Simulation summary

compound	case	theory	remark	nuclear quadrupole coupling constant C_Q of ¹⁷O [MHz]
a-InGaZnO<sub>4</sub> (cooling rate 3 K/ps)	O atom (bonded to 2 In, 1 Ga and 1 Zn; 3.90 Å from the defect) at an O vacancy holding one H (charge -1; as H on metal; the missing O was bonded to 2 In, 1 Ga and 1 Zn; nearest metals In at 1.3 Å, In at 2.1 Å, Ga at 2.3 Å, Zn at 2.7 Å and Ga at 3.4 Å)	HSE06 on r²SCAN geometries	such values missed their lab check; a learned potential made the glass; metals trap two of the electrons, and in HSE06 such forms are almost never as stable as charge +1	-3.49